Within r2SCAN with HSE06 band edges, an interstitial Li atom (Li_i) in rock-salt MgO (dopant-favourable growth limit, μ_Li − μ_Li(elemental) = -0.04 eV) (remark: a lower state may be missing; not checked against measurements) is found to have a formation energy at the VBM for charge state +1 of -1.28 eV and a formation energy (EF = Eg/2) of 1.99 eV.

Within r2SCAN with HSE06 band edges, substitutional Mo on the Cu site (Mo_Cu) in cuprite Cu2O (optimal growth conditions for doping, Mo at -3.67 eV and Cu at 0 eV on a chemical-potential scale where the pure elements are 0) (remark: not checked against measurements) is found to have a formation energy at the VBM for charge state +2 of 4.19 eV, a formation energy at the VBM for charge state +1 of 4.43 eV, a formation energy at the VBM for charge state 0 of 5.46 eV, a formation energy at the VBM for charge state -1 of 7.20 eV and a formation energy (EF = Eg/2) of 5.45 eV.

Substitutional P on the N site (P_N) in α-Si3N4 (space group No. 159) (6c Wyckoff site, 3-fold coordinated by silicon at 1.73 Å on average, optimal growth conditions for incorporation, phosphorus and nitrogen chemical potentials of -0.11 and -2.04 eV relative to the pure elements) was studied in r2SCAN with HSE06 band edges (remark: not converged with the cell's size; an unsure finite-size correction; not checked against measurements), where its formation energy at the VBM for charge state -3 equals 19.70 eV and its formation energy at the VBM for charge state -4 equals 25.75 eV.

Within HSE06, substitutional Mo on the Sc site (Mo_Sc) in Al7ScN8 (space group No. 8) (ordered alloy, chemical potentials referenced to the elemental phases) (remark: a hybrid suits this metal reservoir poorly; not checked against measurements) is found to have a formation energy at the VBM for charge state -1 of 9.87 eV and a formation energy at the VBM for charge state -2 of 15.03 eV.